DFT results

* methylated amorphous SiO2 (a model of SiOCH), with 2.8 Si-CH3 and 1.4 OH per nm², H2 adsorbed on a full inhibitor layer of octylphosphonic acid (bound by OctPO3H2 + OH* → PC8H18O3* + H2O; 0.7 per nm²), 1.45 nm² cell: rev-vdW-DF2//r²SCAN+rVV10 (remark: r2SCAN+rVV10 missed its lab check on layers' densities and losses; one patch of a glass that a learned potential made; the slab may have a lower form) E_ads of the molecule (negative = bound) -0.11 eV
* α-quartz germanium oxide (P3₁21), Hᵢ, charge 0, spin 1/2, about C1 symmetry, nucleus: O with 2 Ge at 1.74 to 1.76 Å, 3.17 Å from the atom with the most spin: r²SCAN on HSE06 geometries (remark: this charge is never the stable one) quadrupolar coupling constant χ of oxygen-17 -7.47 MHz, spin-up minus spin-down electron count in the atom's Voronoi cell 0.021 electrons
* Al3Ti (I4/mmm), free-standing 0.46 nm thick (112) film, D022 structure, 2 atomic layers, 300 K, current along [11-1]: PBEsol on rescaled r²SCAN geometries (remark: not checked against measurements; functionals differ widely on its moments) Sharvin conductance per unit width with EF shifted by -0.2 eV 2.92 G₀/nm, Sharvin conductance per unit width with EF shifted by -0.1 eV 2.36 G₀/nm, Sharvin conductance per unit width with EF shifted by +0.1 eV 2.86 G₀/nm, Sharvin conductance per unit width with EF shifted by +0.2 eV 3.16 G₀/nm
* gaseous HfHF3, name: trifluorohydridohafnium: ωB97M-V//ωB97X-D3(BJ) ΔE_relax (cation, neutral geometry → cation geometry) -0.89 eV
* clean W(110) surface, reaction [C8H18O3P]H* + HfCp(NMe2)3 → [C8H18O3P]Hf(C5H5)(NMe2)2* + HNMe2 (HfCp(NMe2)3 = (cyclopentadienyl)tris(dimethylamido)hafnium) at a full inhibitor layer of octylphosphonic acid (bound by OctPO3H2 → PC8H18O3* + ½ H2; 5.4 per nm²), supercell area 1.48 nm², p_gas = 10 Pa: transition-state theory on r²SCAN+rVV10 (remark: not checked against measurements; from a constrained structure, not a true saddle; the final products' energy is unknown; with estimated vibrations) log10 of the site-normalized net reaction rate in s⁻¹ at 150 °C, with competing channels neglected -112.6, log10 of the site-normalized net reaction rate in s⁻¹ at 250 °C, with competing channels neglected -92.5, log10 of the site-normalized net reaction rate in s⁻¹ at 350 °C, with competing channels neglected -78.7
* SiC (F-43m), slip by 1/2[1-10] on (111), in the shuffle set, with 2×10²⁰ free holes per cm³: r²SCAN (remark: not checked against measurements) unstable stacking fault energy γ_usf with relaxation only normal to the slip plane 4139 mJ/m², normalized displacement at the GSFE curve maximum, with atoms relaxed only normal to the fault plane 0.5, ideal shear strength (atoms relaxed only normal to the slip plane) 43.99 GPa
* pseudomorphic Nb film on the bare TaC(100) surface, 2 atomic layers: r²SCAN+rVV10 (remark: a stack has a lower form in a 2×2 cell) work function Φ 3.89 eV, nearest-neighbor distance from the first layer to substrate C 2.19 angstrom, Bader charge per atom in the first layer 0.42 e, unsigned Hirshfeld spin moment per atom in the outermost layer 0.00 μ_B, surface-layer d-band centre with respect to the Fermi level 0.76 eV
* amorphous In-Ga-Zn oxide (In:Ga:Zn = 1:3:2), In atom (bonded to 5 O; 3.41 Å from the defect) at interstitial H (charge +1; as a hydroxyl; nearest metals Ga at 2.5 Å, Zn at 2.6 Å, Zn at 2.6 Å, Zn at 2.7 Å and Zn at 2.7 Å): LAK on r²SCAN geometries (remark: such values missed their lab check, which had only other elements; a learned potential made the glass) C_Q(¹¹⁵In) 326 MHz
* acetylacetonate (acac) adlayer on Ir(211), 1.09 nm² cell, acac: acetylacetonate: rev-vdW-DF2 (remark: a forced packing, past saturation) work function Φ at 4.6 nm⁻² 4.67 eV, average net Bader charge on each adsorbate at 4.6 nm^-2 -0.48 e
* hydrolysis of the Si–N bond in the silicon nitride cluster model SiF₃-NH₂ by water in aqueous solution, associative route in pure H₂O, 3 explicit waters in addition to the reactants: ωB97M-V/C-PCM//B3LYP-D4 (remark: this method missed its lab check; no saddle was found, so a constrained structure stands in for it) ΔG‡(TS1) vs. separated reactants (Si–O formation, 25 °C) 29.2 kJ/mol
* amorphous Al2O3 with 7.2 OH per nm², reaction [C2H5O]* + MoF6 → F* + [C2H5O]MoF5 at a full inhibitor layer of ethanol (bound by EtOH + OH* → C2H5O* + H2O; 5.4 per nm²), less one molecule per cell,, 1.11 nm² cell: optB88-vdW//r²SCAN+rVV10 (remark: not checked against measurements; from a constrained structure, not a true saddle; one patch of a glass that a learned potential made; the slab has a lower form) ΔE‡ relative to the separated reactants -0.58 eV, reaction barrier from the adsorbed state 0.39 eV
* dinickel silicide (Ni₂Si) (Pnma), Hᵢ: PBEsol + defect scattering theory (remark: not checked against measurements) direction-averaged residual resistivity per atomic percent in the dilute limit 1.26 μΩ cm per at.%